Formula, Symmetry, System, Method, Remark, Result
strontium oxide Sr5O4, I4/m, -, DFT (r2SCAN), -, a-axis length 8.327 Å; cell length c 5.234 Å
Sc4Pt2Ag intermetallic, R-3m, -, SevenNet-0 (machine-learned potential), -, min. optical phonon freq. at Γ (imag. as negative) 55.50 cm-1
lithium thallium chloride Li2TlCl3, P-4m2, -, mBEEF, -, hole conductivity effective mass (directional harmonic mean) 1.824 m₀
niobium vanadium gallium carbide Nb3VGa2C2, P3m1, "(11-20) surface plane, 6.1-Å-thick slab", hybrid DFT (HSE06), -, density of electronic states g(E) within roughly 0.2 eV on either side of the Fermi level 0.477 states/eV per atom
Sn2Si5C4Ge3, P1, "neutral vacancy on the C sublattice (VC) (site 4 of 4), 28-atom supercell, referenced to the pure elements", MS0, doubtful: it includes the strain energy of another functional's geometry, ΔEf -0.16 eV
K2SiAsP, Ima2, -, DFT (r2SCAN), -, CBM effective mass 0.78 m₀
Lu2MoWN6, R3, -, DFT (r2SCAN), -, CBM effective mass 0.59 m₀
Au5In, P2/m, "(110) surface, 5.7 Å film", r2SCAN+D3(BJ)+SOC, "doubtful: the cells may differ in a second way, such as a distortion that only some of them made, so their differences needn't come from the stated change", WF 4.86 eV
KTlS, P21/m, "(100) surface, 16.7 Å film", hybrid DFT (HSE06), -, mean nearest-neighbor separation 2.931 Å; separation of the film's two opposite outermost atomic planes 14.56 Å; minimum nearest-neighbour distance 2.778 Å
V7Pd, I4/mmm, "neutral V vacancy (next to 2 Pd and 12 V), 32-atom cell", r2SCAN-L, -, density of electronic states g(E) within roughly 0.4 eV on either side of the Fermi level 1.195 states/eV per atom
W2Mo3S6Se4, Cm, "freestanding sheet, 1L", rVV10, -, hole conductivity effective mass (directional harmonic mean) 0.565 m₀
sodium hafnium nitride NaHf2N3, P-3m1, "Ag substituting for Na (AgNa), 1 of 4 replaced", DFT-PBEsol, -, ΔE_sub 2.29 eV
barium titanium oxide Ba3Ti2O6, I4/mmm, "Cd substituting for Ti (CdTi), 1 of 6 replaced", DFT-PBEsol, doubtful: it relaxed to a cell whose proportions differ from the given one's by over 8%, density of electronic states g(E) within roughly 0.4 eV on either side of the Fermi level 0.253 states/eV per atom
LiZrPdAl intermetallic, F-43m, -, r2SCANh, -, calculated widest DOS gap near the Fermi level EF 1.326 eV; calculated energy gap between occupied and unoccupied states 1.326 eV
BaTeSe2 (001) surface, C2/c, 10.8-Å-thick slab, hybrid DFT (HSE06), -, electron affinity 4.00 eV
indium gallium antimonide InGa2Sb3, Cmc21, "(110) surface plane, 13.0-Å-thick slab", hybrid DFT (HSE06), -, mean nearest-neighbor separation 2.664 Å; separation of the film's two opposite outermost atomic planes 12.45 Å; minimum nearest-neighbour distance 2.585 Å
Hf5C4N (001) surface, I4/m, 9.2-Å-thick slab, hybrid DFT (HSE06), -, density of electronic states g(E) within roughly 0.2 eV on either side of the Fermi level 0.123 states/eV per atom
ScHf4Rh5 intermetallic, P4/mmm, "(101) surface plane, 6.3-Å-thick slab", DFT-PBEsol, -, WF 4.10 eV
Ta3Nb4 intermetallic, I4/mmm, "Mo substituting for Ta (MoTa) (site 1 of 2), 1 of 15 replaced", DFT (r2SCAN), -, a-axis length 3.300 Å; cell length c 23.08 Å; avg. dopant–NN distance (8 neighbors) 2.804 Å; relative change in mean atomic volume -0.443 %
V6IrRh, Pm-3, -, MACE-MPA-0 (machine-learned potential), -, alloy formation enthalpy from the Pm-3n parent compounds V3Ir and V3Rh -0.474 meV per atom
BaSn2O3, Imma, "(001) surface, 5.1 Å film", hybrid DFT (HSE06), doubtful: it includes the strain energy of another functional's geometry, surface energy 0.24 J m⁻²
Ti8Ga4CN3, P-3m1, -, LAK, -, density of electronic states g(E) within roughly 0.4 eV on either side of the Fermi level 0.396 states/eV per atom
Ag2SeS3, Cc, -, MS1, -, calculated energy gap 1.82 eV
SrYPb6, Fm-3m, -, PET-OMAD-S (machine-learned potential), -, shear sound speed (polycrystalline) 1.295 km/s; Debye temperature (elastic) 140.9 K
BaAu2AgGa intermetallic, I-4m2, "neutral vacancy on the Ga sublattice (VGa), supercell of 25 atoms", MS0, -, density of electronic states g(E) within roughly 0.4 eV on either side of the Fermi level 0.413 states/eV per atom
In2Al2AsSb3 (11-20) surface, P3m1, 11.0-Å-thick slab, hybrid DFT (HSE06), -, calculated lowest direct band-gap energy E_dir 1.468 eV
ScPdAu4 intermetallic, -, "(010) thin film, about 9 Å thick, orientation given in the ordered crystal's axes, with copper in place of the outermost gold", DFT-PBEsol, -, mean nearest-neighbor separation 2.622 Å; vertical height h between the lowest and highest atoms 6.695 Å; dNN between a substituted site and the rest of the film 2.564 Å
nickel zinc antimonide Ni9Zn2Sb, P4/mmm, "As substituting for Sb (AsSb), 1 of 4 replaced", optPBE-vdW, -, density of electronic states g(E) within roughly 0.4 eV on either side of the Fermi level 1.047 states/eV per atom; spin polarization near the Fermi level -26.48 %; cell spin magnetic moment 9.134 μB; maximum spin magnetic moment on a single atom 0.404 μB
PdNi5PtGe4, P3m1, "neutral Pt-on-Ge antisite (7-fold site), 33-atom cell", HISS, -, density of electronic states g(E) within roughly 0.4 eV on either side of the Fermi level 0.378 states/eV per atom
ordered Sr0.5Ca0.5O2 (010) surface, C2/m, 7.1-Å-thick slab, r2SCAN+D4, -, electron affinity 1.24 eV
Hf3Fe2Cu intermetallic, P4/mmm, "(110) surface plane, 4.4-Å-thick slab", r2SCAN+rVV10, doubtful, density of electronic states g(E) within roughly 0.2 eV on either side of the Fermi level 0.781 states/eV per atom
strontium copper arsenide SrCuAs, P63/mmc, "(11-20) surface plane, 4.2-Å-thick slab", DFT (r2SCAN), -, surface energy 0.90 J m⁻²